Compound & Symmetry & Theory & ΔE$_{f}$ [eV atom⁻¹] & lab value \\
\hline
orthorhombic AlGaMg$_{2}$Li$_{4}$ & No. 35 & r2SCAN & -0.19 & - \\
hexagonal Al$_{3}$LiB$_{8}$ & No. 191 & r2SCAN & -0.15 & - \\
AgHg3Ti3NbO12 & R3 & r2SCANh & -2.09 & - \\
tetragonal VCu$_{2}$LiSe$_{4}$ & No. 111 & HSE06 & -0.77 & - \\
monoclinic Hf$_{6}$Cs$_{2}$O$_{13}$ & No. 12 & r2SCAN & -3.48 & - \\
NF3 & R3m & r2SCAN+rVV10 & -0.56 & - \\
tetragonal MgBa$_{2}$B$_{2}$N$_{4}$ & No. 122 & PBEsol & -0.99 & - \\
orthorhombic AlF$_{3}$ & No. 63 & r2SCAN & -3.86 & AlF3 (R-3c): formation enthalpy -1510 kJ/mol (298 K) \\
Li4O(O2) & P-6m2 & r2SCAN & -1.63 & - \\
orthorhombic NiCs$_{5}$O$_{4}$ & No. 61 & r2SCAN+U & -1.20 & - \\
orthorhombic SF$_{7}$B & No. 62 & r2SCAN & -2.36 & SF7B (phase not stated): formation enthalpy -2025 kJ/mol (298 K) \\
monoclinic Al$_{2}$Ga$_{3}$Cu$_{5}$Se$_{9}$S & No. 5 & r2SCAN & -0.66 & - \\